First-principles data

The reaction Al-O + H2O → Al-OH + H-O of one molecule with one Al-O bond in amorphous LaAlO$_{3}$ network (at one 1.75 Å bond picked as typical, with the attacked Al bonded to 4 O, and the leaving O to 2 Al and 2 La at angles of 85°, 121° and 126° to the bond, before the molecule comes) was studied in r²SCAN+rVV10 (remark: a learned potential made the glass), where its Bader charge on the attacked Al atom equals 2.47 e and its q$_{Bader}$(leaving O) equals -1.63 e.

The reaction OH* + HCOOH → O2CH* + H2O (surface group's replacement) on hydroxylated m-HfO$_{2}$($\bar{1}$11) slab carrying 2.3 terminal OH and 2.3 bridging OH groups per square nanometre (A$_{cell}$ = 1.31 nm²) was studied in r²SCAN+rVV10 (remark: not checked against measurements; no saddle was found), where its forward barrier relative to the initial state of the path equals 0.00 eV and its overall ΔE‡ including the desorption step (greatest rise from any state to any that follows it) equals 1.05 eV.

The band of the antisymmetric N-C stretch of CH2 bonded to C and N (mixed with the skeletal bend at CH2 bonded to two C; one mode per cell) at the reacting site after the step O-H* + SiMe3(NC4H8) → O-SiMe2(NC4H8)* + CH4 on alpha-cristobalite SiO$_{2}$ (101) surface carrying 4.9 × 10¹⁴ single silanols/cm² (1.6 nm² per periodic cell) was studied in DFT-PBEsol (remark: such values missed their lab check in r2SCAN+rVV10; the product may have lower forms), where its harmonic frequency ω equals 1073 cm^-1.

Within ωB97M-V//ωB97X-D3(BJ), the gas-phase dissociation Y(NH2)(NMe2)2 → Y(NH2)(NMe2) + NMe2 (remark: not checked against measurements) is found to have a bond dissociation energy D_0 of 3.61 eV.

an O vacancy with added N near the interface of amorphous SiO2 on amorphous InGaZnO4 (6.4 Å into the amorphous InGaZnO4 from interface 1) was studied in DFT-r2SCAN (remark: one site in one model; a nearby site is lower; a lower state of another sort isn't counted; a lower structure may be missing; the defect moves or rebonds away from this site; includes a wider rearrangement of the stack; an unsure charge correction; not checked against measurements), where its energy required to remove the N atom to a free atom, with the Fermi level at the VBM of amorphous InGaZnO$_{4}$ equals 6.94 eV.

The Co interstitial ($\mathrm{Co_{i}}$) in α-Ge (at the measured lattice, charge +1, spin 1, about Td symmetry, nucleus: Ge with 4 Ge at 2.45 to 2.49 Å and 1 Co at 2.85 Å, 2.85 Å from the atom with the most spin, mean of 6 alike) was studied in PBEsol on HSE06 geometries, where its net spin within the atom's Voronoi cell equals 0.002 electrons.

the transition state in the aqueous oxidation of the Si-H bond of SiH-H on an edge of a ten-atom cage cut from silicon and capped with H, as on a (100) face (a cluster model of silicon) by peracetic acid with HF (3 further explicit waters, etchant at 1 mol/L, its parts already together, one-step oxidation; at this point: Si-O forms, H-O forms, Si-H breaks, O-O breaks and 4 H transfers) was studied in ωB97M-V/SMD//B3LYP-D4, where its bond order (Wiberg) of the Si–H linkage to the departing fragment equals 0.66, its IAO-derived charge of the silicon center equals 0.56 e, its net atomic charge of the leaving H from IAO population analysis equals -0.11 e and its Wiberg bond order (WBO) of the forming silicon–oxygen bond equals 0.43.

Within r²SCAN-D4//ωB97X-D3(BJ), an intermediate in the gas-phase ligand-exchange reaction Co(CH$_{2}$CHCH$_{2}$)(CO)$_{3}$ + SiCl$_{4}$ → CoCl(CO)$_{3}$ + SiCl$_{3}$CH$_{2}$CHCH$_{2}$ (singlet state, reacting bonds present: old Co–C and new Co–Cl only) (remark: not checked against measurements) is found to have an enthalpy relative to the separated reactants at 298 K of 143.7 kJ/mol.

Within B3LYP-D4/C-PCM, the first transition state in the aqueous cleavage of the Si-Si bond of SiH2(OH)-SiH3 (a cluster model of silicon) by F⁻ with NH4⁺ (3 further explicit waters, etchant at 1 mol/L, its parts already together, associative path; at this point: Si-F forms) is found to have a length of the Si–Si bond to the leaving group of 2.341 Å, a magnitude of the imaginary wavenumber of 82 cm^-1, a Si-F distance (forming bond) of 2.293 Å and an attack angle relative to the bond to the leaving group of 76 degrees.

Bi on Zn's site in MgZn3Se4 (space group P-43m) (an ordered alloy) was studied in DD-RSH-CAM, where its shortest Bi–Se bond length, q = +2 equals 2.71 Å, its Bi off-site displacement, q = +2 equals 0.01 Å, its shortest Bi–Se bond length, q = +1 equals 2.78 Å, its Bi off-site displacement, q = +1 equals 0.01 Å, its shortest Bi–Se bond length, q = 0 equals 2.78 Å and its Bi off-site displacement, q = 0 equals 0.70 Å.

Within DFT-r2SCAN, a Ga atom (with a share of the trapped electrons; neighbours O at 1.91, 1.92 and 1.99 Å; nearest metal Zn at 2.53 Å; 1.58 Å from the defect) at an O vacancy with one H 2.5 Å away (charge -1; as H on metal; the missing O was bonded to 1 Ga and 2 Zn; the metals nearest to the vacant site are Ga at 1.6 Å, Zn at 1.7 Å, Zn at 2.2 Å, Ga at 2.9 Å and Ga at 3.3 Å) in amorphous Ga-Zn-O with Ga:Zn = 1:1 (remark: such values missed their lab check; a learned potential made the glass; metals trap two of the electrons) is found to have a NQCC C_Q for Ga-71 of 38.6 MHz and a quadrupolar asymmetry of 0.47.

an O vacancy near the interface of SiO$_{2}$ on both polar faces of 4H-SiC (1.2 Å into the amorphous SiO2 from interface 2, the C face, (000-1), of 4H-SiC against SiO2, total charge 0, reaction: among the atoms of Si-Si + H2, a step that breaks H-H and forms Si-H and Si-H) was studied in DFT-HSE06 (remark: one path at one site in one model; a more direct path may be much lower; not checked against measurements), where its TS energy referenced to the separated reactants, neutral site and gas-phase H$_{2}$ equals 0.82 eV.

I bound to a monovacancy in Pd (space group Fm$\bar{3}$m) (vacancies in thermal equilibrium, HI and H$_{2}$ partial pressures of 1 bar each, neglecting compound formation) was studied in DFT-r2SCAN (remark: not checked against measurements; run without spin, though r2SCAN would give the crystal moments), where its base-10 logarithm of the solid solubility of iodine at 100 °C in atoms per matrix atom equals -13.8, its base-10 logarithm of the solid solubility of iodine at 400 °C in atoms per matrix atom equals -9.7 and its base-10 logarithm of the solid solubility of iodine at 800 °C in atoms per matrix atom equals -7.7.

Within HSE06//r²SCAN+rVV10, the removal of one surface atom as SiO(g) on O-covered 4H-SiC(11$\bar{2}$0) (bare starting surface, 7.5 O nm⁻²) (1.07 nm² slab cell) (remark: not checked against measurements; a rebuilt layer, which a real surface needn't reach; an upper bound) is found to have a removal energy at the easiest site found, with any ligands taken from the surface of 5.48 eV.

Within DFT-r2SCAN, a Si DB (back bonds: 2 Si, 1 O) + Cl near the Al$_{2}$O$_{3}$/Si(001) interface (at a depth of 0.6 Å in Si, measured from interface 1 between its upper (001) face and Al$_{2}$O$_{3}$) (remark: one site in one model; the site was built around H, so may be tight; a lower structure may be missing; not checked against measurements) is found to have an energy of passivation with Cl$_{2}$ molecules as the source or sink of atoms (E$_{F}$ midway between the Si VBM and CBM, negative if exothermic) of -2.31 eV and a ΔE$_{pass}$ (from HCl, 1/2 H$_{2}$ released, E$_{F}$ at Si midgap, negative if exothermic) of -1.34 eV.

Within ωB97M-V/SMD//B3LYP-D4 with no outer waters and a literature proton hydration energy, the aqueous equilibrium [Sn(C2H4NO2)(H2O)2]⁺ ⇌ [Sn(C2H4NO2)(OH)(H2O)] + H⁺ (ligand, in any protonation state: glycinate) (remark: this method missed its lab check; the method's mean absolute error on like measurements is 4.1 log units) is found to have a pKa value at 25 °C of 0.9 and a standard reaction Gibbs energy at 25 °C of 5.3 kJ/mol.

Within r²SCAN+rVV10, a polar Pca2_1 ZrO$_{2}$(001) slab between two IrAl(110) electrodes held at the same potential (8 cation planes thick, CsCl-type IrAl strained to fit the film, abrupt single-domain model, polarization counted from cubic fluorite, polarized from bottom to top, with one O moved from the film's outermost layer into the electrode at the top interface, one per 80 Å², neutral cell) (remark: not checked against measurements) is found to have a distance from the vacancy to the nearest Zr atom after relaxation of 1.77 Å, a distance from the vacancy to the nearest O atom after relaxation of 1.85 Å, a distance from the vacancy to the nearest Ir atom after relaxation of 1.98 Å, a distance from the vacancy to the nearest Al atom after relaxation of 2.98 Å, a distance of the migrated O to its nearest Ir in the relaxed structure of 2.09 Å and a distance of the migrated O to its nearest Al in the relaxed structure of 1.82 Å.

A surface Al atom (bonded to 6 Al, and to Cl of the adsorbate; 0.3 Å above the adsorbate-free surface's top heavy atom) beside the adsorbed product of the step SiCl4 → SiCl3* + Cl* on bare Al(111) surface (adsorbate coverage of 0.91 per nm²) was studied in RPBE ΔSCF on r²SCAN+rVV10 geometries (remark: its lab check passed, but had no case like this; the product may have lower forms), where its Al 2p3/2 binding energy (referenced to the Fermi level, calibrated to one measured line) equals 73.04 eV and its ΔE$_{B}$(Al 2p3/2) relative to the substrate line equals 0.40 eV.

Within RPBE//r²SCAN+rVV10, the removal of one surface atom as SiO(g) on O-adsorbed NiSi(010) (14.2 atoms/nm² on the bare surface, Pnma setting with b shortest) (1.13 nm² slab cell) (remark: not checked against measurements; a rebuilt layer, which a real surface needn't reach; an upper bound; the starting surface has a lower form) is found to have a removal energy at the easiest site found, with any ligands taken from the surface of 3.82 eV.

C on Hf's site near the interface of amorphous HfO2 on amorphous InGaZn4O7 (1.2 Å into the amorphous HfO2 from interface 1, at a site bonded to 5 O) was studied in HISS (remark: one site in one model; shallow levels aren't counted; includes a wider rearrangement of the stack), where its most stable defect charge state with the Fermi energy at the amorphous InGaZn$_{4}$O$_{7}$ valence-band edge equals 2 e and its equilibrium defect charge in the n-type limit, E$_{F}$ = E$_{C}$ of amorphous InGaZn$_{4}$O$_{7}$ equals 0.00 e.

N trapped at a vacancy of O in RuO2 (space group P42/mnm) (N next to 3 Ru, including the vacancy's formation, N taken from N2 gas, removed O referred to the pure element) was studied in DFT-r2SCAN (remark: not checked against measurements; run without spin, though r2SCAN would give the crystal moments), where its solution energy E$_{sol}$ excluding zero-point energy equals 2.48 eV and its ZPE-corrected solution energy equals 2.51 eV.

The Co-Mn complex formed by replacing two Cu atoms with one Co and one Mn in Cu (space group Fm$\bar{3}$m) (108-site supercell, 4.38 Å apart on lattice sites 4.37 Å apart, 2 shared host neighbours, parallel moments) was studied in DFT-r2SCAN (remark: a lower filling of the d orbitals may be missing), where its atomic magnetic moment of cobalt equals 1.88 Bohr magnetons and its atomic magnetic moment of manganese equals 3.93 Bohr magnetons.

the reaction Ir(cod)(Cp)* → Ir(cyclo[CCHCHCHCH])(cod)* + H* on Ir(211) precovered with 1.6 (Cp) per nm² (1.82 nm² cell, cod: 1,5-cyclooctadiene) was studied in harmonic transition-state theory on optB88-vdW//rev-vdW-DF2 (remark: the same calculation in rev-vdW-DF2 missed its lab check on clean surfaces' barriers; an adsorbate's ring lies on the surface, and has nearly left its metal; the barrier may be far too high, as the path may not begin at the reactant's lowest pose; may be too fast, as any rise to the separated fragments isn't counted), where its lg(k$_{fwd}$/s⁻¹) at 200 °C equals 4.1, its lg(k$_{fwd}$/s⁻¹) at 300 °C equals 5.6 and its lg(k$_{fwd}$/s⁻¹) at 400 °C equals 6.6.

Randomly placed Ar atoms on Ta sites in Ta (space group Im-3m) (6.0 per 100 lattice sites, atoms at rest, averaged over directions) was studied in LDA + Kubo-Greenwood on PBEsol geometries (remark: many defects may have changed form on relaxing), where its ρ$_{res}$ equals 43.2 μΩ-cm and its residual electrical resistivity normalized by defect concentration equals 7.2 μΩ cm per % of sites.

Within DFT-r2SCAN, Cu occupying Al sites at the coincidence-lattice interface of RuAl(110) against N-terminated TiN(111) (substitution at the most open Al site, coverage one solute per 1.64 nm², 13 and 21 surface cells matched, relative rotation 11.3°, TiN strained 1.7% and -1.2%) (remark: not checked against measurements; an idealized interface, with no sites tried inside the TiN) is found to have an energy of the segregated solute minus that of the solute on a substitutional site in bulk RuAl of -0.05 eV.

initially bare Rh(100), after adsorbing 0.9 H per nm² (1.15 nm² cell) was studied in r²SCAN+rVV10 (remark: its electronic state is in doubt), where its mean Bader charge before modification of surface Rh bonded to 1 H of the added atoms equals -0.04 e, its average Bader charge on surface Rh atoms with 1 added H, after surface modification equals 0.03 e, its average initial length of the Rh–Rh back bonds left unbroken by the modification, for surface Rh atoms that bond to 1 added H equals 2.650 Å and its mean bond distance from surface Rh carrying 1 added H to its back-bonded Rh neighbors, intact bonds, after modification equals 2.663 Å.

Be on Ga's site next to Ca on Ga's site in wurtzite GaN (space group P63mc) (net spin 1 μB at charge -1 and 0 μB at charge -2) was studied in DFT-HSE06 (remark: the pair isn't bound at some charges; such values missed their lab check), where its emission bandwidth at 0 K for electron capture by a center of charge -1 equals 0.44 eV and its spectral width of the emission at T = 0 K (h⁺ capture, initial q = -2) equals 0.39 eV.

Within r²SCAN+rVV10, one N2 molecule in amorphous GeO2 (at one cell's bottleneck, in a ring of 11 Ge and 11 O atoms, centred 1.72 Å from the nearest atom of the undisturbed glass, closest contact N to O 2.57 Å, at the transition state) (remark: a learned potential made the glass; the top is approximate, as no saddle converged) is found to have a net charge of the molecule from Bader analysis of -0.03 e, an intramolecular bond length of 1.114 Å, a max. atomic displ. (host atoms) of 1.29 Å and a glass-network distortion energy ΔE$_{dist}$ of 0.84 eV.

Within HSE06 on r²SCAN geometries, a Zn atom (bonded to 4 O and 1 H; to 6 O without the defect; 2.23 Å from the defect) at an O vacancy holding one H (charge -1; as H on metal; the missing O was bonded to 3 Ga and 1 Zn; nearest metals Ga at 1.6 Å, Ga at 1.7 Å, Ga at 2.3 Å, Zn at 2.6 Å and Ga at 3.4 Å) in amorphous Ga-Zn oxide (Ga:Zn = 5:1) (remark: such values missed their lab check; a learned potential made the glass; metals trap two of the electrons) is found to have a ⁶⁷Zn quadrupole coupling constant (C_Q) of 20.9 MHz.

TS2 for aqueous F⁻ cleavage of the Si-Si bond of Si(OH)$_{3}$-SiF$_{3}$ (silicon cluster model) (3 further explicit waters, etchant at 1 mol/L, associative path; at this point: Si-Si breaks) was studied in B3LYP-D4/C-PCM, where its length of the Si–Si bond to the leaving group equals 2.913 Å and its magnitude of the imaginary wavenumber equals 111 cm^-1.

Within DFT-r2SCAN, an O atom (bonded to 1 Ga and 3 Zn; 3.81 Å from the defect) at interstitial H (charge +1; as a hydroxyl; nearest metals Ga at 2.5 Å, Zn at 2.5 Å, Zn at 2.8 Å, Ga at 3.0 Å and Zn at 3.3 Å) in amorphous Ga-Zn oxide (Ga:Zn = 1:2) (remark: such values missed their lab check; a learned potential made the glass; includes a lasting rearrangement of the glass) is found to have a ¹⁷O QCC (C_Q) of 3.39 MHz and a quadrupolar asymmetry of 0.31.

solid In(C13H30N3S)(Me)2 (C13H30N3S has SMILES CC(C)(C)N=S(C)(=NC(C)(C)C)[N-]C(C)(C)C) (hypothetical molecular crystal isostructural with the Al analogue, space group P21/c, 8 f.u. per primitive cell, ordered approximation to a disordered crystal) was studied in rev-vdW-DF2 (remark: the real compound may be bridged, and far less volatile), where its density ρ equals 1.328 g/cm³ and its unique-axis lattice constant equals 16.174 Å.